When subsurface nitrogen occupying an interstitial position in Al-terminated theta-CuAl₂(001) (adsorbate density 5.5 N nm⁻² (4/cell), lowest-energy position of the weakest-bound atom for depths from 2.15 to 5 Å, remaining adsorbates on the surface) is calculated with rev-vdW-DF2, the vibrational frequency of N in the fixed host (lowest of three modes) is 513 cm⁻¹, the vibrational frequency of N in the fixed host (middle of three modes) is 519 cm⁻¹ and the vibrational frequency of N in the fixed host (highest of three modes) is 542 cm⁻¹.

We ran rev-vdW-DF2 on subsurface interstitial N under the Mo(100) surface (the most weakly bound atom of an adsorbed layer of 10.1 N atoms/nm² (8 per cell), with the others left on the surface, most stable site 2.15 to 4.3 Å deep) and found that its vibrational frequency of N in the fixed host (lowest of three modes) is 419 cm⁻¹, its vibrational frequency of N in the fixed host (middle of three modes) is 430 cm⁻¹ and its vibrational frequency of N in the fixed host (highest of three modes) is 720 cm⁻¹.

We ran rev-vdW-DF2 on the transition state for diffusion of N into the Si/Ti-terminated TiSi(210) surface (axes b < c < a, the most weakly bound atom of an adsorbed layer of 10.3 N atoms/nm² (10 per cell), with the others left on the surface, between its most stable site up to 2.15 Å deep and that 2.15 to 4.3 Å deep) (remark: the layer reconstructs the surface, and other reconstructions may be lower) and found that its vibrational frequency of N in the fixed host (lower of two modes across the path) is 534 cm⁻¹ and its vibrational frequency of N in the fixed host (higher of two modes across the path) is 650 cm⁻¹.

When chemisorbed N on stepped Ru(101̄5) (1.0 N/nm², most stable site) is calculated with rev-vdW-DF2, the vibrational frequency of N in the fixed host (lowest of three modes) is 478 cm⁻¹, the vibrational frequency of N in the fixed host (middle of three modes) is 488 cm⁻¹ and the vibrational frequency of N in the fixed host (highest of three modes) is 534 cm⁻¹.

When the saddle point for N migration into the W(110) surface (adsorbed nitrogen at 10.5 atoms per nm² (6 per cell), only the most loosely bound atom going subsurface, between its most favorable sites on the surface and at most 2.15 Å below it) is calculated with rev-vdW-DF2 (remark: the saddle leads to a state with another adatom moved), the vibrational frequency of N in the fixed host (lower of two modes across the path) is 559 cm⁻¹ and the vibrational frequency of N in the fixed host (higher of two modes across the path) is 839 cm⁻¹.

When N in a subsurface interstitial site of stepped Ir(211) (adsorbate density 5.5 N nm⁻² (4/cell), lowest-energy position of the weakest-bound atom for depths from 2.15 to 4.3 Å, remaining adsorbates on the surface) is calculated with rev-vdW-DF2, the vibrational frequency of N in the fixed host (lowest of three modes) is 677 cm⁻¹, the vibrational frequency of N in the fixed host (middle of three modes) is 714 cm⁻¹ and the vibrational frequency of N in the fixed host (highest of three modes) is 731 cm⁻¹.

We ran rev-vdW-DF2 on the transition state for diffusion of N into the Si-terminated C49-TiSi2(021) surface (axes a < c < b, the most weakly bound atom of an adsorbed layer of 4.9 N atoms/nm² (4 per cell), with the others left on the surface, between its most stable site on the surface and that up to 2.37 Å deep) (remark: the real surface would probably be partly covered by its own adatoms) and found that its vibrational frequency of N in the fixed host (lower of two modes across the path) is 394 cm⁻¹ and its vibrational frequency of N in the fixed host (higher of two modes across the path) is 624 cm⁻¹.